First-principles data

Within HSE06, w-Al0.67Sc0.33N with 4.17% of the anion sites occupied by C and 4.17% by O (stress-free, Al32Sc16C2N44O2 SQS supercell, one configuration, monodomain) (remark: the same calculation in r2SCAN+rVV10 missed its lab check) is found to have a piezoelectric strain constant d33 of 22.4 pm/V, a piezoelectric strain constant d31 of -7.8 pm/V, a piezoelectric strain constant d15 of -2.2 pm/V and an effective d33,f of a film clamped by its substrate, along c of 12.63 pm/V. wurtzite AlN with Be on 25% of the cation sites and Ti on 25% of the cation sites (stress-free, one quasi-random Al24Be12Ti12N48 cell, single domain) was studied in r2SCAN+rVV10 (remark: this method missed its lab check; linear only in small strains), where its piezoelectric strain constant d33 equals 21.1 pm/V, its piezoelectric strain constant d31 equals -6.6 pm/V, its piezoelectric strain constant d15 equals 0.1 pm/V and its effective d33,f of a film clamped by its substrate, along c equals 13.26 pm/V. Within r2SCAN, Mg-substituted wurtzite Al0.67Sc0.33N, 12.5% on cation sites, with 4.17% of N sites vacant to compensate (stress-free, Al26Sc16Mg6N46 SQS supercell, one configuration, monodomain) (remark: the same calculation in r2SCAN+rVV10 missed its lab check) is found to have a piezoelectric strain constant d33 of 33.9 pm/V, a piezoelectric strain constant d31 of -11.6 pm/V, a piezoelectric strain constant d15 of -2.4 pm/V and an effective d33,f of a film clamped by its substrate, along c of 16.97 pm/V. Within LDA, wurtzite AlN with Be on 8.33% of the cation sites and Zr on 8.33% of the cation sites (stress-free, one quasi-random Al40Be4Zr4N48 cell, single domain) (remark: the same calculation in r2SCAN+rVV10 missed its lab check) is found to have a piezoelectric strain constant d33 of 11.0 pm/V, a piezoelectric strain constant d31 of -4.2 pm/V, a piezoelectric strain constant d15 of -3.3 pm/V and an effective d33,f of a film clamped by its substrate, along c of 7.44 pm/V. Within LDA, polar orthorhombic (Pca21) HfO2 with Gd on 12.5% of the cation sites and Nb on 12.5% of the cation sites (stress-free, one quasi-random Hf24Gd4Nb4O64 cell, single domain, axis 1 the long one and 3 along the polarization as counted from fluorite) (remark: not checked against measurements) is found to have a piezoelectric strain constant d33 of -3.6 pm/V, a piezoelectric strain constant d31 of -2.1 pm/V, a piezoelectric strain constant d32 of -1.8 pm/V, a piezoelectric strain constant d15 of -2.2 pm/V, a piezoelectric strain constant d24 of 9.8 pm/V and an effective d33,f of a film clamped by its substrate, along c of -5.02 pm/V. polar orthorhombic (Pca21) Hf0.5Zr0.5O2 with Al on 12.5% of the cation sites, Ce on 6.25% of the cation sites and compensating vacancies on 3.12% of the O sites (stress-free, one quasi-random Hf13Zr13Al4Ce2O62 cell, single domain, axis 1 the long one and 3 along the polarization as counted from fluorite) was studied in r2SCAN+rVV10 (remark: not checked against measurements; uncertain, as one strain is very soft), where its piezoelectric strain constant d33 equals -4.1 pm/V, its piezoelectric strain constant d31 equals -1.5 pm/V, its piezoelectric strain constant d32 equals -5.2 pm/V, its piezoelectric strain constant d15 equals -1.0 pm/V and its piezoelectric strain constant d24 equals 10.7 pm/V. Within r2SCAN+rVV10, Nb-substituted orthorhombic Pca2_1 ZrO2 (Nb on 12.5% of cation sites) compensated by vacancies on 3.12% of cation sites (zero external stress, one Zr27Nb4O64 SQS supercell, one domain, index 1 for the long axis and 3 for the polar axis, pointing along P relative to fluorite) (remark: not checked against measurements) is found to have a piezoelectric strain constant d33 of -4.2 pm/V, a piezoelectric strain constant d31 of -6.9 pm/V, a piezoelectric strain constant d32 of -5.5 pm/V, a piezoelectric strain constant d15 of -4.7 pm/V, a piezoelectric strain constant d24 of 6.1 pm/V and an effective d33,f of a film clamped by its substrate, along c of -7.29 pm/V. strontium- and silicon-codoped wurtzite AlN, with 8.33% and 8.33% of cation sites occupied, respectively (stress-free, Al40Sr4Si4N48 SQS supercell, one configuration, monodomain) was studied in HSE06 (remark: the same calculation in r2SCAN+rVV10 missed its lab check), where its piezoelectric strain constant d33 equals 5.2 pm/V, its piezoelectric strain constant d31 equals -2.2 pm/V, its piezoelectric strain constant d15 equals -4.0 pm/V and its effective d33,f of a film clamped by its substrate, along c equals 3.79 pm/V. Within PBEsol, wz-AlN with In on 8.33% of all cation sites, added plane by plane to adjacent (0001) layers (Al44In4N48 supercell, cell relaxed to zero stress, no domain walls) (remark: the same calculation in r2SCAN+rVV10 missed its lab check) is found to have a piezoelectric strain constant d33 of 5.8 pm/V, a piezoelectric strain constant d31 of -2.5 pm/V, a piezoelectric strain constant d15 of -3.6 pm/V and an effective d33,f of a film clamped by its substrate, along c of 4.25 pm/V. vacancy-compensated Ga-doped Pca2₁ Hf0.5Zr0.5O2, Ga on 12.5% of cation sites and vacancies on 3.12% of O sites (zero external stress, one Hf14Zr14Ga4O62 SQS supercell, one domain, index 1 for the long axis and 3 for the polar axis, pointing along P relative to fluorite) was studied in r2SCAN (remark: not checked against measurements; the polar phase is strongly distorted), where its piezoelectric strain constant d33 equals -1.8 pm/V, its piezoelectric strain constant d31 equals -4.0 pm/V, its piezoelectric strain constant d32 equals -2.4 pm/V, its piezoelectric strain constant d15 equals -3.3 pm/V, its piezoelectric strain constant d24 equals 8.1 pm/V and its effective d33,f of a film clamped by its substrate, along c equals -3.60 pm/V. Within PBEsol, zinc- and zirconium-codoped wurtzite AlN, with 8.33% and 8.33% of cation sites occupied, respectively (stress-free, Al40Zn4Zr4N48 SQS supercell, one configuration, monodomain) (remark: the same calculation in r2SCAN+rVV10 missed its lab check) is found to have a piezoelectric strain constant d33 of 9.2 pm/V, a piezoelectric strain constant d31 of -3.7 pm/V, a piezoelectric strain constant d15 of -3.7 pm/V and an effective d33,f of a film clamped by its substrate, along c of 6.29 pm/V. Within r2SCAN+rVV10, polar orthorhombic (Pca2_1) HfO2, Al on 6.25% of cation sites, compensating O vacancies on 1.56% of O sites, uncompensated O vacancies on 3.12% of O sites (zero external stress, one Hf30Al2O61 SQS supercell, one domain, index 1 for the long axis and 3 for the polar axis, pointing along P relative to fluorite) (remark: not checked against measurements) is found to have a piezoelectric strain constant d33 of -1.9 pm/V, a piezoelectric strain constant d31 of -1.7 pm/V, a piezoelectric strain constant d32 of -1.5 pm/V, a piezoelectric strain constant d15 of -1.9 pm/V, a piezoelectric strain constant d24 of 9.9 pm/V and an effective d33,f of a film clamped by its substrate, along c of -2.92 pm/V. Within HSE06, wurtzite AlN with 25% Er on the cation sublattice (stress-free, Al36Er12N48 SQS supercell, one configuration, monodomain) (remark: the same calculation in r2SCAN+rVV10 missed its lab check) is found to have a piezoelectric strain constant d33 of 12.1 pm/V, a piezoelectric strain constant d31 of -5.1 pm/V, a piezoelectric strain constant d15 of -4.0 pm/V and an effective d33,f of a film clamped by its substrate, along c of 7.37 pm/V. Be-substituted wurtzite AlN, 18.8% on cation sites, with 6.25% of N sites vacant to compensate (stress-free, Al39Be9N45 SQS supercell, one configuration, monodomain) was studied in r2SCAN+rVV10 (remark: this method missed its lab check), where its piezoelectric strain constant d33 equals 5.7 pm/V, its piezoelectric strain constant d31 equals -2.3 pm/V, its piezoelectric strain constant d15 equals -2.3 pm/V and its effective d33,f of a film clamped by its substrate, along c equals 4.27 pm/V. gallium- and lanthanum-codoped wurtzite AlN, with 16.7% and 16.7% of cation sites occupied, respectively (stress-free, Al32Ga8La8N48 SQS supercell, one configuration, monodomain) was studied in PBEsol (remark: the same calculation in r2SCAN+rVV10 missed its lab check), where its piezoelectric strain constant d33 equals 6.6 pm/V, its piezoelectric strain constant d31 equals -3.2 pm/V, its piezoelectric strain constant d15 equals -7.7 pm/V and its effective d33,f of a film clamped by its substrate, along c equals 4.34 pm/V. Within HSE06, polar orthorhombic (Pca21) Hf0.5Zr0.5O2 with Ce on 3.12% of the cation sites (stress-free, one quasi-random Zr16Hf15CeO64 cell, single domain, axis 1 the long one and 3 along the polarization as counted from fluorite) (remark: not checked against measurements) is found to have a piezoelectric strain constant d33 of -1.8 pm/V, a piezoelectric strain constant d31 of -4.1 pm/V, a piezoelectric strain constant d32 of -2.0 pm/V, a piezoelectric strain constant d15 of -3.6 pm/V, a piezoelectric strain constant d24 of 6.3 pm/V and an effective d33,f of a film clamped by its substrate, along c of -3.46 pm/V. Within r2SCAN, wurtzite AlN doped with Sc (16.7% of all cation sites), with the dopants restricted to alternating c-planes (Al40Sc8N48 supercell, cell relaxed to zero stress, no domain walls) is found to have a piezoelectric strain constant d33 of 8.5 pm/V, a piezoelectric strain constant d31 of -3.3 pm/V, a piezoelectric strain constant d15 of -2.7 pm/V and an effective d33,f of a film clamped by its substrate, along c of 5.85 pm/V. wurtzite GaN with compensating vacancies on 4.17% of the cation sites and compensating vacancies on 4.17% of the N sites (stress-free, Ga46N46 cell, single domain) was studied in HSE06 (remark: not checked against measurements), where its piezoelectric strain constant d33 equals 2.9 pm/V, its piezoelectric strain constant d31 equals -2.3 pm/V, its piezoelectric strain constant d15 equals -3.4 pm/V and its effective d33,f of a film clamped by its substrate, along c equals 1.71 pm/V. Within HSE06, wurtzite AlN with Ga on 12.5% of the cation sites and Lu on 12.5% of the cation sites (stress-free, one quasi-random Al36Ga6Lu6N48 cell, single domain) (remark: the same calculation in r2SCAN+rVV10 missed its lab check) is found to have a piezoelectric strain constant d33 of 7.8 pm/V, a piezoelectric strain constant d31 of -3.2 pm/V, a piezoelectric strain constant d15 of -3.2 pm/V and an effective d33,f of a film clamped by its substrate, along c of 5.28 pm/V. Within HSE06, Al,Ge-codoped polar orthorhombic (Pca2_1) ZrO2 with Al on 6.25% and Ge on 3.12% of the cation sites and compensating vacancies on 1.56% of the O sites (zero external stress, one Zr29Al2GeO63 SQS supercell, one domain, index 1 for the long axis and 3 for the polar axis, pointing along P relative to fluorite) (remark: not checked against measurements; the polar phase is strongly distorted) is found to have a piezoelectric strain constant d33 of -1.1 pm/V, a piezoelectric strain constant d31 of -3.7 pm/V, a piezoelectric strain constant d32 of -3.1 pm/V, a piezoelectric strain constant d15 of -5.9 pm/V, a piezoelectric strain constant d24 of 13.1 pm/V and an effective d33,f of a film clamped by its substrate, along c of -2.99 pm/V. Within PBEsol, vacancy-compensated B-doped Pca2₁ ZrO2, B on 12.5% of cation sites and vacancies on 3.12% of O sites (zero external stress, one Zr28B4O62 SQS supercell, one domain, index 1 for the long axis and 3 for the polar axis, pointing along P relative to fluorite) (remark: not checked against measurements; the polar phase is strongly distorted) is found to have a piezoelectric strain constant d33 of -1.4 pm/V, a piezoelectric strain constant d31 of -2.3 pm/V, a piezoelectric strain constant d32 of -1.1 pm/V, a piezoelectric strain constant d15 of -3.2 pm/V, a piezoelectric strain constant d24 of 7.8 pm/V and an effective d33,f of a film clamped by its substrate, along c of -2.40 pm/V. Y,Ce-codoped polar orthorhombic (Pca2_1) Hf0.5Zr0.5O2 with Y on 12.5% and Ce on 6.25% of the cation sites and compensating vacancies on 3.12% of the O sites (zero external stress, one Hf13Zr13Y4Ce2O62 SQS supercell, one domain, index 1 for the long axis and 3 for the polar axis, pointing along P relative to fluorite) was studied in r2SCAN+rVV10 (remark: not checked against measurements; the polar phase is strongly distorted; a more distorted form of the stress-free polar phase is lower; functionals disagree widely), where its piezoelectric strain constant d33 equals -1.6 pm/V and its effective d33,f of a film clamped by its substrate, along c equals -1.40 pm/V. magnesium- and titanium-codoped wurtzite AlN, with 4.17% and 4.17% of cation sites occupied, respectively (stress-free, Al44Mg2Ti2N48 SQS supercell, one configuration, monodomain) was studied in PBEsol (remark: the same calculation in r2SCAN+rVV10 missed its lab check), where its piezoelectric strain constant d33 equals 7.3 pm/V, its piezoelectric strain constant d31 equals -2.9 pm/V, its piezoelectric strain constant d15 equals -3.0 pm/V and its effective d33,f of a film clamped by its substrate, along c equals 5.25 pm/V. Al0.75Sc0.25N (wurtzite), Ti content 12.5% of cation sites, compensating cation vacancies 4.17% of cation sites (stress-free, Al28Sc12Ti6N48 SQS supercell, one configuration, monodomain) was studied in r2SCAN+rVV10 (remark: this method missed its lab check; uncertain, as one strain is very soft; functionals disagree widely), where its piezoelectric strain constant d33 equals 48.8 pm/V. Ca,Nb-codoped polar orthorhombic HfO2 (Pca2₁) with 3.12% Ca and 6.25% Nb on the cation sites (zero external stress, one Hf29Nb2CaO64 SQS supercell, one domain, index 1 for the long axis and 3 for the polar axis, pointing along P relative to fluorite) was studied in HSE06 (remark: not checked against measurements), where its piezoelectric strain constant d33 equals -1.5 pm/V, its piezoelectric strain constant d31 equals -4.9 pm/V, its piezoelectric strain constant d32 equals -1.6 pm/V, its piezoelectric strain constant d15 equals -3.6 pm/V, its piezoelectric strain constant d24 equals 6.4 pm/V and its effective d33,f of a film clamped by its substrate, along c equals -3.20 pm/V. Within HSE06, Mg-doped wurtzite ZnO (50% of cations replaced), dopants in full columns along [0001] (Zn24Mg24O48 supercell, cell relaxed to zero stress, no domain walls) (remark: the same calculation in r2SCAN+rVV10 missed its lab check) is found to have a piezoelectric strain constant d33 of 13.8 pm/V, a piezoelectric strain constant d31 of -6.1 pm/V, a piezoelectric strain constant d15 of -8.5 pm/V and an effective d33,f of a film clamped by its substrate, along c of 7.40 pm/V. wurtzite Al0.67Sc0.33N carrying Be on the cation sublattice at 8.33% site occupancy and O on the anion sublattice at 8.33% site occupancy (stress-free, Al28Sc16Be4N44O4 SQS supercell, one configuration, monodomain) was studied in LDA (remark: the same calculation in r2SCAN+rVV10 missed its lab check; uncertain, as one strain is very soft; functionals disagree widely), where its piezoelectric strain constant d33 equals 45.0 pm/V. Within r2SCAN+rVV10, wurtzite GaN with Lu on 50% of the cation sites (stress-free, one quasi-random Ga24Lu24N48 cell, single domain) (remark: this method missed its lab check) is found to have a piezoelectric strain constant d33 of 34.2 pm/V, a piezoelectric strain constant d31 of -13.3 pm/V, a piezoelectric strain constant d15 of -2.8 pm/V and an effective d33,f of a film clamped by its substrate, along c of 14.47 pm/V. Within LDA, wurtzite BeO with Zn on 50% of the cation sites (stress-free, one quasi-random Be24Zn24O48 cell, single domain) (remark: not checked against measurements) is found to have a piezoelectric strain constant d33 of 5.8 pm/V, a piezoelectric strain constant d31 of -2.8 pm/V, a piezoelectric strain constant d15 of -4.7 pm/V and an effective d33,f of a film clamped by its substrate, along c of 3.65 pm/V. wurtzite-phase GaN in which phosphorus occupies 4.17% of the anion positions (Ga48P2N46 supercell, cell relaxed to zero stress, no domain walls) was studied in r2SCAN+rVV10 (remark: this method missed its lab check), where its piezoelectric strain constant d33 equals 2.6 pm/V, its piezoelectric strain constant d31 equals -1.3 pm/V, its piezoelectric strain constant d15 equals -3.0 pm/V and its effective d33,f of a film clamped by its substrate, along c equals 1.95 pm/V. Within r2SCAN+rVV10, polar orthorhombic (Pca2_1) Hf0.5Zr0.5O2, Sc on 6.25% of cation sites, compensating O vacancies on 1.56% of O sites, uncompensated O vacancies on 3.12% of O sites (zero external stress, one Hf15Zr15Sc2O61 SQS supercell, one domain, index 1 for the long axis and 3 for the polar axis, pointing along P relative to fluorite) (remark: not checked against measurements) is found to have a piezoelectric strain constant d33 of -3.3 pm/V, a piezoelectric strain constant d31 of -1.7 pm/V, a piezoelectric strain constant d32 of -2.2 pm/V, a piezoelectric strain constant d15 of -2.3 pm/V, a piezoelectric strain constant d24 of 7.5 pm/V and an effective d33,f of a film clamped by its substrate, along c of -4.53 pm/V. calcium- and titanium-codoped wurtzite GaN, with 25% and 25% of cation sites occupied, respectively (stress-free, Ga24Ca12Ti12N48 SQS supercell, one configuration, monodomain) was studied in r2SCAN (remark: the same calculation in r2SCAN+rVV10 missed its lab check), where its piezoelectric strain constant d33 equals 13.4 pm/V, its piezoelectric strain constant d31 equals -5.5 pm/V, its piezoelectric strain constant d15 equals -3.7 pm/V and its effective d33,f of a film clamped by its substrate, along c equals 7.33 pm/V.